HSE run on Rb2PdSe2 (space group Immm), (100) surface, 7.6 Å film finished: electron affinity = 2.11 eV
HSE run on YIrPtSi2 (space group P4/nmm), (100) surface plane, t_film = 6.1 Å finished: density of states within about 0.2 eV of the Fermi level = 0.634 states/eV per atom
MACE-MPA-0 (machine-learned potential) run on LiNbO3-type ZnSnO3 (space group R3c), Pd substituting for Sn, 1 in 8 finished: substitution energy = 4.39 eV
r²SCAN run on NaHf2VF11 (space group C2/m), O-for-F substitution (site 1 of 5), 1 out of 22 finished: substitution energy = 0.80 eV
r²SCAN run on CsCdAs (space group P4/nmm) finished: elastic constant C44 = 10.31 GPa, Poisson's ratio (Hill average) = 0.235, longitudinal speed of sound in a polycrystal = 2.689 km/s, transverse speed of sound in a polycrystal = 1.583 km/s, elastic Debye temperature = 164.6 K
GGA-PBEsol run on LaNiSiN (space group P4/nmm), neutral Si-on-Ni antisite defect, 32-atom supercell, referenced to the pure elements finished: formation energy = 0.39 eV
r2SCAN+D3(BJ) run on TaMoS2Se2 (space group Pmc21), 2D sheet, 1-layer (remark: doubtful) finished: work function = 5.85 eV
GGA-PBEsol run on K4I3Cl (space group Pm-3m) finished: transverse speed of sound in a polycrystal = 1.508 km/s, elastic Debye temperature = 145.6 K
HSE run on BaLaNO (space group Pca21) finished: lattice constant a = 7.345 Å, lattice constant b = 8.533 Å, lattice constant c = 6.016 Å, density = 5.394 g/cm³, mean distance to the nearest neighbour = 2.445 Å, shortest distance between two atoms = 2.388 Å
BEEF-vdW run on Sc4AsSe4 (space group I4/m) (remark: doubtful: it includes the strain energy of another functional's geometry) finished: formation energy = -1.55 eV per atom
HSE12s run on L12 Ni3Ge (space group Pm-3m), Si-for-Ni substitution, 1 out of 24 finished: density of states within about 0.4 eV of the Fermi level = 0.344 states/eV per atom
r²SCAN run on WCoGe (space group P31m), As-for-Ge substitution (9-fold site), 1 out of 9 finished: lattice constant a = 6.015 Å, lattice constant c = 3.828 Å, mean distance from the doped site to its 9 nearest neighbours = 2.455 Å, change in volume per atom = -0.110 %
r2SCAN+SOC run on Ti5Ge3 (space group P63/mcm), Nb-for-Ti substitution (8-fold site), 1 out of 20 (remark: doubtful: it includes the strain energy of another functional's geometry) finished: substitution energy = 0.34 eV
DFT-LDA run on Nb3Ru4In (space group R-3m), Zr-for-Nb substitution (8-fold site), 1 out of 12 (remark: doubtful: it includes the strain energy of another functional's geometry) finished: substitution energy = -0.96 eV
r2SCAN+rVV10 run on LaPtNi3Pd (space group Imma) finished: formation energy = -0.46 eV per atom
sX-LDA run on SrTa4O11 (space group P6322), Hf-for-Ta substitution (site 2 of 2), 1 out of 8 (remark: doubtful) finished: calculated widest gap near the Fermi level = 2.225 eV